DFT-r2SCAN gives CaZnTeO5 in C2/c a quadrupole coupling size (Zn) of 10.7 MHz, a highest NQR line (Zn) of 3.14 MHz, a field gradient Vzz (Te) of 18.0 ×10²¹ V/m² and a field gradient's asymmetry (Te) of 0.50. DFT-r2SCAN predicts that HfZrAs in Pnma, no. 62 has a quadrupole coupling size (Zr) of 2.90 MHz, a highest NQR line (Zr) of 0.836 MHz, a field gradient Vzz (As) of 6.79 ×10²¹ V/m², a field gradient's asymmetry (As) of 0.24, a quadrupole coupling size (As) of 51.0 MHz and a highest NQR line (As) of 25.8 MHz. DFT-r2SCAN gives Y2Fe2Al2C in C2/m, no. 12 a quadrupole coupling size (Al) of 5.69 MHz, a highest NQR line (Al) of 1.53 MHz, a field gradient Vzz (C) of -1.71 ×10²¹ V/m² and a field gradient's asymmetry (C) of 0.49. DFT-r2SCAN gives V2CrRu in P4/mmm a quadrupole coupling size (Cr) of 5.77 MHz, a highest NQR line (Cr) of 2.88 MHz, a field gradient Vzz (Ru) of 4.15 ×10²¹ V/m², a field gradient's asymmetry (Ru) of 0.00, a quadrupole coupling size (Ru) of 46.2 MHz and a highest NQR line (Ru) of 13.8 MHz. r2SCAN+U gives K2Mn(SeO3)2 in R-3m, no. 166 a quadrupole coupling size (O) of 8.29 MHz and a highest NQR line (O) of 2.48 MHz. DFT-r2SCAN predicts that ZrNbO4 in I41md has a quadrupole coupling size (Nb) of 17.4 MHz and a highest NQR line (Nb) of 2.87 MHz. DFT-r2SCAN predicts that Ru2Zn2P in P4/mbm has a quadrupole coupling size (Zn) of 20.3 MHz, a highest NQR line (Zn) of 5.69 MHz, a field gradient Vzz (P) of 12.1 ×10²¹ V/m² and a field gradient's asymmetry (P) of 0.00. r2SCAN+rVV10 gives CuV2Te4 in Fd-3m, no. 227 a quadrupole coupling size (V) of 5.02 MHz, a highest NQR line (V) of 0.986 MHz, a field gradient Vzz (Te) of -3.97 ×10²¹ V/m² and a field gradient's asymmetry (Te) of 0.05. DFT-r2SCAN gives Cs3Rb3ZnF8 in R-3m a quadrupole coupling size (Rb) of 28.3 MHz, a highest NQR line (Rb) of 14.7 MHz, a field gradient Vzz (Zn) of 0.46 ×10²¹ V/m², a field gradient's asymmetry (Zn) of 0.00, a quadrupole coupling size (Zn) of 1.34 MHz and a highest NQR line (Zn) of 0.403 MHz. DFT-r2SCAN predicts that Nb2Zn2Al in Cmmm, no. 65 has a quadrupole coupling size (Zn) of 13.2 MHz, a highest NQR line (Zn) of 3.82 MHz, a field gradient Vzz (Al) of -2.33 ×10²¹ V/m², a field gradient's asymmetry (Al) of 0.34, a quadrupole coupling size (Al) of 8.25 MHz and a highest NQR line (Al) of 2.42 MHz. DFT-r2SCAN predicts that Pd8In2Ga in Immm, no. 71 has a quadrupole coupling size (Ga) of 23.8 MHz and a highest NQR line (Ga) of 12.2 MHz. DFT-r2SCAN predicts that Mg2Ir3PdSn4 in P-4m2, no. 115 has a quadrupole coupling size (Pd) of 154 MHz and a highest NQR line (Pd) of 46.3 MHz. DFT-r2SCAN gives corundum-type In2O3 in R-3c a quadrupole coupling size (O) of 2.66 MHz and a highest NQR line (O) of 0.758 MHz. DFT-r2SCAN gives Ca2ZnCrN4 in Pmn21 a quadrupole coupling size (Zn) of 14.3 MHz, a highest NQR line (Zn) of 3.87 MHz, a field gradient Vzz (Cr) of -4.22 ×10²¹ V/m², a field gradient's asymmetry (Cr) of 0.57, a quadrupole coupling size (Cr) of 15.3 MHz and a highest NQR line (Cr) of 8.05 MHz. DFT-r2SCAN predicts that Ti3VS6 in R-3, no. 148 has a quadrupole coupling size (S) of 2.81 MHz and a highest NQR line (S) of 1.53 MHz. r2SCAN+rVV10 predicts that C13H19Cl2NO in P-1 has a quadrupole coupling size (N) of 1.38 MHz and a highest NQR line (N) of 1.32 MHz.